Calculated properties

Compound, Symmetry, Case, Functional, Remark, Result
amorphous In-Ga-O with In:Ga = 2:1, -, "O atom (bonded to 2 In and 1 Ga; 2.91 Å from the defect) at an O vacancy (charge 0; the missing O was bonded to 1 In and 2 Ga; nearest metals In at 1.8 Å, Ga at 1.8 Å, Ga at 2.7 Å, Ga at 3.0 Å and In at 3.6 Å)", LAK on r2SCAN geometries, such values missed their lab check; a learned potential made the glass; the structure isn't a minimum in HSE06; it may ionize in a larger cell, ¹⁷O NMR quadrupolar coupling parameter C_Q -4.39 MHz
amorphous In-Zn-O with In:Zn = 5:1, -, "O atom (of a hydroxyl; neighbours In at 2.17 Å (which has 5 O), In at 2.30 Å (5 O), In at 2.36 Å (5 O); H at 0.970 Å; 0.97 Å from the defect) at two interstitial H from a split H2 (charge 0; as one H on metal and a hydroxyl; the metals nearest to either H are In at 1.8 Å, Zn at 2.3 Å, Zn at 2.4 Å, In at 2.8 Å and In at 2.8 Å)", r2SCAN, such values missed their lab check; a learned potential made the glass, ¹⁷O NMR quadrupolar coupling parameter C_Q -6.29 MHz; ηQ 0.22
hydrogenated amorphous silicon carbide (SiC:H) with 42% H (modelled as Si40C44H60), -, "reaction Si-H + H2S → Si-SH + H2 of one molecule with one Si-H bond, at one 1.49 Å bond picked as typical, with the attacked Si bonded to 2 H and 2 C, and the leaving H to 1 Si", r2SCAN on r2SCAN+rVV10 geometries, "barely checked against measurements; the glass is a bond-switching model; probably about 0.2 eV too low, to judge by coupled cluster on molecules", saddle-point energy (isolated molecule + pristine glass taken as zero) 2.76 eV; barrier height from the molecule's lowest-energy configuration adjacent to the bond 2.10 eV
amorphous indium gallium zinc oxide with an atomic ratio of In:Ga:Zn = 5:1:3, -, "O atom (bonded to 3 In; to 4 In without the defect; 1.54 Å from the defect) at an O vacancy holding two H (charge +2; as one H on metal and a hydroxyl; the missing O was bonded to 2 In and 2 Zn; nearest metals In at 1.9 Å, Zn at 2.1 Å, Zn at 2.2 Å, In at 2.6 Å and Zn at 3.7 Å)", r2SCAN, such values missed their lab check; a learned potential made the glass, ¹⁷O NMR quadrupolar coupling parameter C_Q -4.02 MHz; ηQ 0.60
clean Au(111) single-crystal surface, -, "ordered monolayer of the phosphonic acid C11H23O3P (R-PO(OH)2 → RPO3H* + ½ H2, R = undec-10-enyl), 3.92 molecules per nm², 2 per cell", rev-vdW-DF2, not checked against measurements; without the herringbone reconstruction, "reaction energy per molecule relative to the uncoated surface and gas-phase molecules (negative = favorable) -1.18 eV; ΔE_rxn per unit area (vs uncoated surface + gas, negative if exothermic) -4.6 eV/nm²; φ (uncoated substrate) 5.49 eV"
amorphous Ga-Zn-O with Ga:Zn = 2:1, -, "O atom (bonded to 2 Ga and 1 Zn at 1.82 to 2.02 Å), defect-free, quenched sample 3", r2SCAN with semicore states, such values missed their lab check; a learned potential made the glass, ¹⁷O NMR quadrupolar coupling parameter C_Q 4.08 MHz
wurtzite Al0.67Sc0.33N with Y on 16.7% of the cation sites, -, "(0001) film at +1% biaxial strain, one quasi-random Al24Sc16Y8N48 cell, uniform polarization reversal through the layered hexagonal structure", r2SCAN, the same calculation in r2SCAN+rVV10 missed its lab check; real films switch at far lower fields, "intrinsic coercive field from max. dE/dP along the path, forward switching 15.6 MV/cm; backward-switching intrinsic Ec, from the steepest gradient of the energy–polarization path 16.0 MV/cm"
Ga₂O₃, "R-3c, No. 167", "corundum-type structure, in tension along [2-1-10], other stresses relaxed", PBEsol, the same calculation in r2SCAN missed its lab check; in r2SCAN an instability sets in before the peak, "ideal tensile strength (ITS, first local maximum in true stress) 24.3 GPa"
MgZnSe2, P-4m2, "Rh on Zn's site, an ordered alloy, in the growth that favours it most, with chemical potentials relative to the elements of -0.05 eV for Rh and -0.82 eV for Zn", r2SCAN+rVV10 with HSE06 band edges, the defect may not keep this charge in a larger cell; an unsure finite-size correction; not checked against measurements, charge-state +3 formation energy (EF at the VB maximum) 1.34 eV
reconstructed clean β-Si₃N₄(0001), -, "one impact of a neutral 5 eV O atom, incident along the normal, aimed at a point 0.1 Å from the highest Si atom, on a line that passes 0.10 Å from Si 0.6 Å below the top and 1.66 Å from N at the top, slab at 0 K, at the moment of the greatest force on the projectile", PBEsol on r2SCAN geometries, "not checked against measurements; one trajectory, not a mean", "potential energy U, with U = 0 for the slab at rest and the projectile infinitely far away 2.74 eV"
V_O + 2H defect close to the HfO₂/Si(001) interface, -, "1.1 Å into the amorphous HfO2 from interface 1, the upper (001) face of Si against HfO2", HISS, one site in one model; not checked against measurements, "energy of passivation with H₂ molecules as the source or sink of atoms (EF midway between the Si VBM and CBM, negative if exothermic) -1.18 eV"
regular interfacial Si-N bond at polar 4H-SiC faces covered by nitrided SiO₂, -, "1.2 Å into the 4H-SiC from interface 2, the C face, (000-1), of 4H-SiC against nitrided SiO2, total charge 0, reaction: Si-N + H2 → Si-H + H-N", r2SCAN+rVV10 + transition-state theory with a kT/h prefactor, one path at one site in one model; not checked against measurements, log10 of the ZPE-corrected forward rate constant in s⁻¹ at 125 °C -10.5; log10 of the ZPE-corrected forward rate constant in s⁻¹ at 400 °C -0.7; decadic logarithm of the ZPVE-corrected rate constant of the reverse reaction in s⁻¹ at 125 °C 6.3; decadic logarithm of the ZPVE-corrected rate constant of the reverse reaction in s⁻¹ at 400 °C 9.2
additional B atom in a-WN, -, "mean over cells, without zero-point energy", RPBE on rescaled r2SCAN geometries, not checked against measurements; one hop may have a higher saddle; an unconverged hop may be higher; for H in metallic glasses such barriers are mostly above the measured ones; a learned potential made the glass, "effective permeation barrier per atom, relative to α-rhombohedral B 1.98 eV"
rutile TiO₂, -, "F at the O position paired with Al at the Ti position (F_O–Al_Ti), charge 0, atom: F with 1 Al at 1.91 Å, 2 Ti at 2.16 to 2.18 Å and 1 O at 2.47 Å, part of the defect", r2SCAN ΔSCF, "such values missed their lab check, which had only other elements", F 1s BE shift referenced to the fluorine-on-oxygen defect with charge +1 0.25 eV; initial-state contribution to the F 1s core-level shift relative to substitutional F on the O site in charge state +1 0.01 eV; final-state component of the F 1s CLS (vs. F_O with q = +1) 0.24 eV
decomposition of CH₃CH₂OH* to CH₃CH₂O* + H* on the (110) surface of molybdenum precovered with ethylbenzene at 1.7 molecules per square nanometer, -, "1.75 nm² cell, PhEt: ethylbenzene", optB88-vdW//rev-vdW-DF2, the same calculation in rev-vdW-DF2 missed its lab check on clean surfaces' barriers; the search may have missed a lower arrangement of the layer; any barrier to entering the layer is left out, TS energy vs. gas-phase reactant -0.63 eV
O adatom on Rh(110), -, -, transition-state theory on r2SCAN+rVV10 with PBEsol's prefactor, this method missed its lab check on barriers; the slab's magnetism may be an artefact, site-to-site jump frequency per path along the easiest direction at 25 °C 5000 s⁻¹; site-to-site jump frequency per path along the easiest direction at 100 °C 350000 s⁻¹; site-to-site jump frequency per path along the easiest direction at 250 °C 4.6e+07 s⁻¹; site-to-site jump frequency per path along the easiest direction at 400 °C 6.9e+08 s⁻¹
4-layer stack of BN in Ab Ca Ac Cb stacking, -, "sites lettered from the bottom, anions in capitals", rev-vdW-DF2, not checked against measurements; this method probably binds layers somewhat too strongly, Eb per interface 21.11 meV/Å²
monoclinic HfO2, P21/c, "W on Hf's site next to interstitial H, net spin 2 μB at charge +1 and 1 μB at charge 0, in a metastable form at charge +1", DD-r2SCAN, "the carrier changes its orbital on the way; one vibration describes it poorly; the carrier moves to other atoms on the way, and a lower barrier may exist; such barriers missed their lab check, and real ones can be far lower", "Eb (Marcus), electron capture, q = +1 0.00 eV"
"Sn/Ta(110), single adatom at a close-packed step", -, -, transition-state theory on PBEsol, "the same calculation in r2SCAN+rVV10 missed its lab check on barriers; the prefactor is assumed, and may be tenfold off", per-path rate constant for interlayer exchange down the step at 25 °C 2.5 s⁻¹; per-path rate constant for interlayer exchange down the step at 100 °C 580 s⁻¹; per-path rate constant for interlayer exchange down the step at 250 °C 280000 s⁻¹; per-path rate constant for interlayer exchange down the step at 400 °C 8.7e+06 s⁻¹
germanium dangling bond back-bonded to three germanium atoms near the interface of HfO₂ with Ge(001), -, "0.6 Å into the Ge from interface 1, the upper (001) face of Ge against HfO2, total charge 0, reaction: Ge-H → bare Ge + H in a nearby bond", RPBE + transition-state theory with a kT/h prefactor, one path at one site in one model; a route with other bond changes is lower; not checked against measurements, log10 of the ZPE-corrected forward rate constant in s⁻¹ at 125 °C -5.0; log10 of the ZPE-corrected forward rate constant in s⁻¹ at 400 °C 2.6; decadic logarithm of the ZPVE-corrected rate constant of the reverse reaction in s⁻¹ at 125 °C 6.4; decadic logarithm of the ZPVE-corrected rate constant of the reverse reaction in s⁻¹ at 400 °C 9.3
ML MoS₂, -, "one impact of a neutral 5 eV O atom, incident along the normal, aimed at a point 0.1 Å from the highest Mo atom, on a line that passes 1.77 Å from S at the top and 1.80 Å from S at the top, slab at 0 K, depths below the host's highest atom, negative above it", r2SCAN molecular dynamics, "the total energy wasn't well conserved; one trajectory, not a mean", projectile kinetic energy at 73.6 fs 0.65 eV; projectile kinetic energy at 94.7 fs 0.54 eV; projectile kinetic energy at 220 fs 0.84 eV; projectile kinetic energy at 303 fs 0.26 eV; projectile kinetic energy at 410.3 fs 0.05 eV; projectile kinetic energy at 564.8 fs 0.41 eV
single Co impurity atom in densified SiO₂ glass, -, "charge +1, Fermi level at mid-gap, mean over cells' lowest sites", r2SCAN+rVV10 on r2SCAN geometries, not checked against measurements; the glass is a bond-switching model, solution energy with bulk cobalt as the reference state 2.28 eV; solution energy referenced to the isolated Co atom -2.62 eV
uncovered (111) face of iridium, -, "C atom (bonded to H and 2 C, and to Ir of the surface; C-C 1.48 to 1.52 Å, C-surface Ir 2.12 Å; one of 3 alike) of intact adsorbed CpH, coverage 0.98 per nm²", PBEsol ΔSCF on r2SCAN+rVV10 geometries, not checked against measurements, "core-level C 1s binding-energy shift (relative to C bonded to H and 2 C in gaseous CpH, a mean over 3 such atoms, after adding the adsorbate-free surface's work function) -0.81 eV"
near-interface oxygen vacancy in a-ZrO₂/a-Al₂O₃, -, "2.0 Å into the amorphous ZrO2 from interface 1, at a site bonded to 3 Zr", HSE06, one site in one model, "net spin moment, q = +1 1 Bohr magnetons; smallest Zr-Zr interatomic distance across the vacant site (charge state +1) 3.56 Å; largest local magnetic moment by Hirshfeld analysis, on Zr, charge state +1 0.43 Bohr magnetons"